{"formula": "SnSiO4", "sg": "C2221, #20", "xc": "GGA-PBEsol", "directionally averaged hole effective mass (harmonic mean) [m₀]": 3.972}
{"formula": "Sr2Bi2O4BrCl", "sg": "Amm2, #38", "xc": "r²SCAN", "directionally averaged hole effective mass (harmonic mean) [m₀]": 2.679}
{"formula": "Y3AlO6", "sg": "Cmc21, #36", "xc": "GGA-PBEsol", "remark": "doubtful", "directionally averaged hole effective mass (harmonic mean) [m₀]": 1.685}
{"formula": "LaScO3", "sg": "C2/m, #12", "xc": "r²SCAN", "remark": "doubtful", "directionally averaged hole effective mass (harmonic mean) [m₀]": 2.727}
{"formula": "SbSI", "sg": "Pnma, #62", "xc": "PBE+D3(BJ)", "remark": "doubtful", "directionally averaged hole effective mass (harmonic mean) [m₀]": 0.584}
{"formula": "KBi4O6I", "sg": "P6/mmm, #191", "xc": "GGA-PBEsol", "remark": "doubtful", "directionally averaged hole effective mass (harmonic mean) [m₀]": 1.572}
{"formula": "Mg3CdZn4Se8", "sg": "P3m1, #156", "xc": "revPBE+D3(BJ)", "directionally averaged hole effective mass (harmonic mean) [m₀]": 0.338}
{"formula": "Cd3TeSSe", "sg": "Cm", "xc": "SCAN", "directionally averaged hole effective mass (harmonic mean) [m₀]": 0.255}